Ti₃PtSi₄ (space group Pm)
functional: SCAN
electronic DOS in a window of about ±0.2 eV centered on the Fermi energy: 0.566 states/eV per atom

Au₃AgIn (space group P3m1)
functional: PET-OMat-S (machine-learned potential)
mean atomic volume: 21.0 A^3/atom

In₂AlP₂As (space group P3m1)
functional: PBE+D4
elastic constant C13: 37.17 GPa
elastic constant C33: 129.1 GPa
elastic constant C44: 29.52 GPa
Poisson's ratio (Voigt–Reuss–Hill average): 0.285
empirically estimated Vickers hardness: 5.128 GPa
speed of sound (longitudinal, polycrystalline): 5.066 km s⁻¹

BiSb₃Se₃Te₃, 2D sheet, isotropic in-plane strain of +1.2%
functional: DFT-PBEsol
hole effective mass (harmonic mean over directions): 0.764 m_e
E(ε) − E(0): 1.891 meV atom⁻¹
avg. in-plane σ2D (tension > 0): 0.962 N/m

PbVO2Se (space group P4/mmm)
functional: DFT-PBEsol
electronic DOS in a window of about ±0.2 eV centered on the Fermi energy: 0.397 states/eV per atom
spin polarisation in the vicinity of the Fermi level: 79.54 %

TiMoN₂ (space group P-3m1), at 15 GPa
functional: PBE+SOC
remark: doubtful
mean magnitude of the group velocity on the Fermi surface: 3.562 10⁵ m/s

InB₃N₄ (space group P-43m)
functional: DFT-HSE06
calculated min. direct gap: 4.664 eV

SnMoS₃Se (space group P3m1), at 6 GPa
functional: DFT (LDA)
mean atomic volume: 17.8 A^3/atom